First-principles data

1. beta-Mn-type Mo3Al2C(001), slab thickness = 5.1 Å: DFT (PBEsol) workfunction 4.29 eV
2. SrPdNiZn (R3m), (11-20) surface, 6.4 Å film: DFT (LDA) workfunction 3.33 eV
3. VMo3 (Fm-3m), (110) surface, 6.5 Å film: hybrid DFT (HSE06) workfunction 4.77 eV
4. Ru2Si(001) (C2/m), slab thickness = 10.8 Å: HSE12s workfunction 4.37 eV
5. SrPtAuSn2, (100) slab, film thickness ~9 Å, plane indexed on the ordered lattice, In replacing the outermost Sn atoms: hybrid DFT (HSE06) (remark: doubtful) workfunction 3.79 eV
6. Ba2CuN2(100) (I4/mmm), slab thickness = 6.0 Å: hybrid DFT (HSE06) workfunction 2.64 eV
7. hexagonal tantalum disilicide(11-20), slab thickness = 3.2 Å: HSEsol workfunction 4.47 eV; vs experiment: TaSi2 (P6222): work function 4.71 eV (298 K)
8. PtNb2S6, neutral sulfur vacancy defect (Vac_S) (site 1 of 3) in a sheet, 27 atoms/cell: hybrid DFT (HSE06) (remark: doubtful) workfunction 5.53 eV